Ra$_2$BiSb$_3$O$_{12}$ (C2, No. 5) | DFT-PBEsol | formation enthalpy -1.84 eV/atom
Ca$_2$IrPt$_3$Si$_4$ (P$\bar{4}$m2, No. 115), $\mathrm{V_{Si}}$[0] defect (site 2 of 3), 30-atom cell, from the pure elements | DFT-PBEsol | formation energy E$_f$ 1.61 eV
L12 Pt3In (Pm-3m), Y substituting for In, 25% Y | WC | electronic DOS in a window of about ±0.4 eV centered on the Fermi energy 0.670 states/eV per atom
ordered Cd$_{0.5}$Zn$_{0.5}$Se$_{0.5}$Te$_{0.5}$ (Pmn2$_1$, No. 31), $\mathrm{Ga_{Zn}}$ defect, 25% Ga | r²SCAN+rVV10 | calculated largest spacing between adjacent energy levels near the Fermi level 0.348 eV | calculated gap between the highest occupied and lowest unoccupied levels 0.000 eV